Computed values

According to r2SCAN + SOC, holes in BiTe (P-3m1) (remark: The undoped crystal's own electrons and holes change the coefficient by 10 μV/K or more up to 10²⁰ per cm³ at 300 K, up to 10²⁰ at 600 K and up to 10²⁰ at 900 K, and the second set's often at heavier doping and lower temperature too. Those values, of which some even have their sign reversed, hang on the overlap, and on giving electrons and holes the same relaxation time. r2SCAN can close a real gap. HSE06 gives these bands no gap) has a thermopower S with 1e+18 carriers/cm³ at 600 K of 7 μV K⁻¹ and a thermopower S with 1e+19 carriers/cm³ at 600 K of 12 μV K⁻¹.
At the HSE06 + SOC level, p-type conduction in YCo3O6 (No. 12) shows a thermopower S with 1e+18 carriers/cm³ at 600 K of 814 μV K⁻¹, a thermopower S with 1e+19 carriers/cm³ at 600 K of 615 μV K⁻¹, a thermopower S with 1e+20 carriers/cm³ at 600 K of 417 μV K⁻¹ and a thermopower S with 1e+21 carriers/cm³ at 600 K of 220 μV K⁻¹.